DFT results

Within PET-OMat-S (machine-learned potential), CoNi₂Cu [P6̄m2] is found to have a lowest Γ-point phonon frequency excluding acoustic modes (imaginary reported as negative) of 91.32 cm^-1.

TlVC₂ [R3m] was studied in DFT (PBE), where its lowest Γ-point phonon frequency excluding acoustic modes (imaginary reported as negative) equals 104.1 cm^-1.

Within SevenNet-0 (machine-learned potential), zinc-blende SiGe ((001) in-plane biaxial strain of +1.5%, no out-of-plane cell relaxation) is found to have a lowest Γ-point phonon frequency excluding acoustic modes (imaginary reported as negative) of 324.5 cm^-1.

InGaN₂ [P3m1] was studied in DFT-LDA, where its lowest Γ-point phonon frequency excluding acoustic modes (imaginary reported as negative) equals 107.7 cm^-1.

Within DFT (PBEsol), Ba₂TiSnO₆ [Fm3̄m] ((001) plane strained biaxially by +1.6%) is found to have a lowest Γ-point phonon frequency excluding acoustic modes (imaginary reported as negative) of 105.8 cm^-1, a mean high-frequency relative permittivity of 5.359, an isotropically averaged refractive index n(λ → ∞) of 2.315 and a birefringence (ne − no) of 0.002.

Within PET-OMat-S (machine-learned potential), LuScMn₂O₆ [P3̄m1] is found to have a lowest Γ-point phonon frequency excluding acoustic modes (imaginary reported as negative) of -37.74 cm^-1.

B₂NAs [P3m1] (with the lattice vectors of B₂NP) was studied in DFT (PBEsol), where its lowest Γ-point phonon frequency excluding acoustic modes (imaginary reported as negative) equals 158.5 cm^-1.

indium arsenide (InAs) [P6₃mc] (with the lattice vectors of InSb) was studied in PET-OMAD-S (machine-learned potential), where its lowest Γ-point phonon frequency excluding acoustic modes (imaginary reported as negative) equals 48.51 cm^-1.

MoAg [Cmmm] was studied in MACE-MPA-0 (machine-learned potential), where its lowest Γ-point phonon frequency excluding acoustic modes (imaginary reported as negative) equals 81.51 cm^-1.

Within PET-OMat-S (machine-learned potential), Ge₂Si [P3m1] is found to have a lowest Γ-point phonon frequency excluding acoustic modes (imaginary reported as negative) of 63.13 cm^-1.

MgIn₃ [Pm3̄m] was studied in DFT-LDA, where its lowest Γ-point phonon frequency excluding acoustic modes (imaginary reported as negative) equals 63.72 cm^-1.

wurtzite cadmium telluride was studied in DFT (PBE), where its lowest Γ-point phonon frequency excluding acoustic modes (imaginary reported as negative) equals 28.74 cm^-1.

Within PET-OMat-S+D3(BJ) (machine-learned potential), Cd₃ZnS₃Se [R3m] ((101̄0) plane strained biaxially by +2.4%) is found to have a lowest Γ-point phonon frequency excluding acoustic modes (imaginary reported as negative) of 47.98 cm^-1.

Au₇Cu₃ [C2] was studied in EAM (force field), where its lowest Γ-point phonon frequency excluding acoustic modes (imaginary reported as negative) equals 51.96 cm^-1.

CoAgAl₂ [P4/mmm] ((001) plane strained biaxially by -1%) was studied in PET-OMat-S (machine-learned potential), where its lowest Γ-point phonon frequency excluding acoustic modes (imaginary reported as negative) equals 79.69 cm^-1.

Within PET-MAD-S 1.6 (machine-learned potential), Zr₄S₇Se [R3m] is found to have a lowest Γ-point phonon frequency excluding acoustic modes (imaginary reported as negative) of 61.52 cm^-1.